First-principles data

| Formula | Symmetry | Case | Theory | Remark | Result |
|---|---|---|---|---|---|
| La2Si2O7 glass | - | one H2O molecule, deepest energy well in a single cell, centered 2.52 Å from the closest atom of the undisturbed matrix, with a closest contact of 1.66 Å between H and O | rev-vdW-DF2 on r²SCAN+rVV10 geometries | not checked against measurements; a learned potential made the glass; for the intact gas, which may also react with the glass | ΔE_sol (free gas → dissolved state, negative if exothermic) -0.92 eV |
| bare β-Si3N4(0001) | - | surface Si atom (bonded to 3 N, and to C of the adsorbate; 0.3 Å below the adsorbate-free surface's top heavy atom) beside reacted Mo(CO)6 (split into C5MoO5 (on N and Si) and CO (on N and Si)), coverage 0.67 per nm² | HSE06 ΔSCF on r²SCAN+rVV10 geometries | its lab check passed, but had no case like this; the surface is metastable, as it has a lower form; other products may be lower | BE(Si 2p3/2) relative to E_vac of the surface prior to adsorption (single-line experimental calibration) 107.27 eV; Si 2p3/2 BE shift from the substrate signal 0.46 eV |
| Si | Fd-3m, No. 227 | Ag_i at the 90° Shockley partial, Burgers vector 1/6⟨112⟩, line along ⟨110⟩, glide plane (111), core structure: glide set, with the single-period reconstruction, one defect per 15.4 Å of line | HSE06 on r²SCAN geometries | the same calculation in r2SCAN missed its lab check; the clean core has a lower form, which was corrected for | dislocation binding energy of the defect with charge +1, positive if attractive 1.00 eV |
| the gas-phase abstraction SiH3N(CH3)2 + CF3 → SiH2N(CH3)2 + CHF3 | - | - | ωB97X-D3(BJ) | - | length of the new carbon–hydrogen bond in the second reaction product 1.10 angstrom; Mayer bond index for the C-H bond formed in the second product 0.99; Hirshfeld charge of the carbon atom in the second product 0.21 e |
| GaAs | - | O(As)-Sn(Ga) pair, charge +1, spin 1/2, about C3v symmetry, nucleus: O with 3 Ga at 2.02 to 2.03 Å, part of the defect, 2.97 Å from the atom with the most spin | HSE06 hybrid DFT | this charge is never the stable one | p-projected spin magnetization within the atom's PAW sphere 0.055 electrons |
| interstitial oxygen near the interface of an Al2O3 layer on Ga-terminated GaAs(001) | - | 0.5 Å into the GaAs from interface 2, the lower cation-terminated (001) face of GaAs against Al2O3, bonded to 1 As + 1 Ga at charge 0, bonded to 1 Al + 2 Ga at charge -2 | HSE06 hybrid DFT | one site in one model; its depth differs with its charge; this method missed its lab check | 0/-2 trap level above the GaAs valence band edge 1.05 eV; thermodynamic transition level (0/-2), energy below the conduction band edge of GaAs 0.20 eV; (0/-2) charge transition level above the VBM of amorphous Al2O3 3.82 eV; depth of the (0/-2) defect level below the conduction band edge of amorphous Al2O3 1.62 eV |
| bare (110)-oriented molybdenum surface | - | ordered monolayer of the sulfonic acid C10H5F17O3S (R-SO3H → RSO3* + ½ H2, R = 1H,1H,2H,2H-perfluorodecyl), molecular coverage 3.58 nm⁻², 1 per periodic cell | r²SCAN+rVV10 on rev-vdW-DF2 geometries | not checked against measurements | per-molecule reaction energy ΔEr (from the uncoated surface and gaseous reactant, ΔEr < 0 favorable) -3.44 eV; φ (uncoated substrate) 4.76 eV |
| gaseous SeHCl | - | name: chlorohydridoselenium | binary-encounter-Bethe (BEB) theory on Hartree-Fock orbitals with an ωB97M-V threshold | this method missed its lab check | maximum total electron-impact ionization cross section 7.69 Å² |
| gas-phase dissociative ionization e⁻ + FeCp(OH) → Fe(OH) + Cp⁺ + 2 e⁻ | - | - | CCSD(T)//ωB97X-D3(BJ) | not checked against measurements; a ground state's spin is unsure | thermodynamic energy threshold E_thr at 0 K 12.22 eV |
| Ge(100)-(2×1), with one SH and one H on each dimer, and every SH on the same side of the row | - | etch step (*Ge)2(*GeH)Ge(SH) + HBr(g) → (*Ge)2GeBr(SH) + *GeH2 (HBr breaking the Ge-Ge dimer bond), at a site where one Ge atom starts bonded to S at 2.26, Ge at 2.45, Ge at 2.46, Ge at 2.50 Å, 1.28 nm² cell | r²SCAN+rVV10 | - | Ge-Br distance of the newly formed bond in the product 2.41 angstrom; Ge-H distance of the newly formed bond in the product 1.53 angstrom |
| monoclinic HfO2 | - | Sc(Hf)-Si(Hf) pair, charge 0, spin 1/2, about C1 symmetry, nucleus: Sc with 6 O at 2.05 to 2.27 Å, part of the defect, 3.04 Å from the atom with the most spin | DD-PBE0 on HSE06 geometries | transition-metal guests' couplings missed their lab check; a lower, rearranged state exists | isotropic ⁴⁵Sc hyperfine coupling constant A_iso 0.42 MHz; axial ⁴⁵Sc HFC parameter b (A∥ = A_iso + 2b) 0.81 MHz |
| BN | F-43m, No. 216 | Si(i) center, μi = μi(pure element) for every species | HSE06 hybrid DFT | a lower state may be missing; the guest may have taken a host atom's site; not checked against measurements | most stable charge state with the Fermi level at midgap 1 e; defect formation energy of the +4 charge state for EF at the valence band edge 4.46 eV; defect formation energy of the +1 charge state for EF at the valence band edge 10.05 eV |
| Ir(C2H4)2Cp adsorbed on Ir(111) precovered with 5.6 NH per nm² | - | A = 1.61 nm² | rev-vdW-DF2 | the search may have missed a lower arrangement of the layer | longest Ir-C bond length in the adsorbate 2.31 angstrom; longest C-C bond length in the adsorbate 1.44 angstrom |
| AlN in the NaCl (B1) structure containing 16.7% gallium and 16.7% lutetium on the metal sites | - | zero pressure, one Al32Ga8Lu8N48 SQS | r2SCAN meta-GGA | the same calculation in r2SCAN+rVV10 missed its lab check | energy relative to the wurtzite phase 409.1 meV per formula unit |
| amorphous In-Zn mixed oxide with a molar In-to-Zn ratio of 2:1 | - | O atom (bonded to 2 In and 2 Zn; 2.94 Å from the defect) at interstitial H (charge +1; as a hydroxyl; nearest metals Zn at 2.3 Å, In at 2.6 Å, In at 2.7 Å, In at 2.8 Å and In at 3.0 Å) | LAK on r²SCAN geometries | such values missed their lab check; a learned potential made the glass | ¹⁷O quadrupole coupling constant (C_Q) -2.43 MHz |
| bare cubic TaN(100), distorted | - | Cl atom (bonded to Mo, and to Ta of the surface; Cl-Mo 2.42 Å, Cl-surface Ta 2.40 Å) of intact adsorbed MoOCl4, coverage 0.65 per nm² | r²SCAN on r²SCAN+rVV10 geometries | the thin slab distorts; the surface is metastable, as it has a lower form; partly dissociated, with a bond stretched by over 18%; at best metastable, as a reacted form is lower | ground-state q_Bader(Cl) -0.55 e; Bader charge of Cl with the core hole (hole charge included) -0.02 e; ΔN_Bader of the adsorbate (core-hole state minus ground state, overestimates charge transfer) 0.66 |